First-principles data

orthorhombic GaPtTm [Pnma] was studied in PBEsol, harmonic, where its PBEsol ⟨F⟩ of Pt equals 124 N/m.